{"compound": "dried non-crystalline SiO2 with strained, surface-exposed Si and free OH at an areal density of 1.4 nm⁻²", "system": "C atom (bonded to 3 H and Si; C-Si 1.86 Å; one of 2 alike) of intact adsorbed SiMe3(OEt), adsorbed at an areal density of 0.69/nm²", "method": "r2SCAN on r2SCAN+rVV10 geometries", "remark": "one small patch, and a learned potential made the glass; the surface is metastable, as it has a lower form", "atoms-in-molecules (AIM) charge on C in the ground state [e]": -0.78, "atoms-in-molecules (AIM) charge on C with the core vacancy present and its charge counted [e]": -1.42, "Bader electron gain ΔN of the adsorbate in response to core ionization (overestimates the transferred charge)": 0.06, "initial-state C 1s CLS range over like atoms (max − min) [eV]": 0.15}